Computed values

Compound	System	Functional	Remark	Result
H-covered GaN(0001)-(2×2) surface with N adatoms	neutral In atom on Ga's site, 1.05 nm² supercell	r2SCAN+rVV10	-	mean length of the In atom's bonds to the host (in the top atomic layer (a covered site)) 2.13 Å; mean length of the In atom's bonds to the host (in the top atomic layer (a site that bears an adatom)) 2.16 Å; avg. In-host bond length (In in atomic layer 3) 2.17 angstrom; mean length of the In atom's bonds to the host (in the fifth atomic layer) 2.11 Å
bare Si(001)-2×1 surface	reaction In (adatom) + Si (top layer) → In (top layer) + Si (adatom) (incorporation of an adatom), 2.36 nm² supercell	r2SCAN+rVV10	includes a change in the dimers' buckling and spins	average bond length between In in the topmost layer and the host atoms 2.57 angstrom